When La₃B₂N₅ (P2₁/c) is calculated with DFT (r2SCAN), the electronic permittivity by r2SCAN is 6.92.
We ran DFT (r2SCAN) on potassium yttrium pyrophosphate (KYP₂O₇) (Cmcm) and found that its electronic permittivity by r2SCAN is 2.55.